Formula  Symmetry  Case  Theory  Remark  Result
Mg2ZrRh  F-43m  In substituting for Mg (next to 4 Mg and 4 Zr), 1 in 16  hybrid DFT (HSE06)  -  density of states within about 0.4 eV of the Fermi level 0.667 states/eV per atom
OsO2Cl2  -  sheet  PBEsol+SOC  -  density of states within about 0.4 eV of the Fermi level 0.666 states/eV per atom
orthorhombic strontium stannate  Pnma  S on the O site ($\mathrm{S_{O}}$) (5-fold site), on 1 of 24 sublattice sites  hybrid DFT (HSE06)  -  substitution energy 3.76 eV
Ta2Nb2CrN5  I4mm  (110) surface, 8.6 Å film  DFT (PBEsol)  not the ground state  density of states within about 0.2 eV of the Fermi level 0.439 states/eV per atom; spin polarisation near the Fermi level -4.08 %; largest spin moment on one atom 2.471 μB